First-principles data

Ba5Cr3O13 (space group P21)
functional: r²SCAN+U
net magnetization: 0.10 μB/atom

MgZn2-type YbRu2
functional: r²SCAN
net magnetization: 0.36 μB/atom